Simulation summary

* ZnO (P63mc), wurtzite structure, in hydrostatic tension: r2SCAN meta-GGA distance between the Zn-O neighbours that the load stretches most (at 0% mean linear strain) 1.982 Å, distance between the Zn-O neighbours that the load stretches most (at 0.8% mean linear strain) 1.998 Å, distance between the Zn-O neighbours that the load stretches most (at 2% mean linear strain) 2.021 Å, distance between the Zn-O neighbours that the load stretches most (at 4% mean linear strain) 2.061 Å, distance between the Zn-O neighbours that the load stretches most (at 6% mean linear strain) 2.100 Å, distance between the Zn-O neighbours that the load stretches most (at 8% mean linear strain) 2.140 Å